First-principles data

Formula, System, Theory, Remark, Result
GaAs(110) (clean surface), "etch step HCl(g) → Cl (on 1 Ga) + H (on 1 As) (HCl splitting its H-Cl bond, starting over Ga and As), simulation cell of 1.35 nm²", HSE06-D3(BJ)//r2SCAN+rVV10, not checked against measurements; a barrierless path may exist; a lower path may exist, forward barrier from the adsorbed state 0.45 eV; ΔE‡ measured from the separated reactants 0.08 eV; backward barrier 1.42 eV; overall activation barrier ΔE‡ (largest uphill difference between any state and a subsequent one) 0.45 eV
gas-phase dissociative ionization e⁻ + W(NtBu) → W + NtBu⁺ (rearranged) + 2 e⁻, -, ωB97M-V//ωB97X-D3(BJ), "not checked against measurements; unsure, as CCSD(T) disagrees; a ground state's spin is unsure", 0 K thermochemical threshold energy 11.37 eV